Simulation summary

EuYbAs (space group R3m) | r2SCAN meta-GGA | density 6.55 g/cm3 | E_hull (compound itself excluded from the hull) 167 meV per atom | cohesive energy (E_coh) 3.37 eV atom⁻¹ | DOS at EF 1.43 per eV per atom
W10C9 (space group R-3m) | r2SCAN meta-GGA | density 15.86 g/cm3 | E_hull (compound itself excluded from the hull) 47 meV per atom | cohesive energy (E_coh) 7.92 eV atom⁻¹ | DOS at EF 0.18 per eV per atom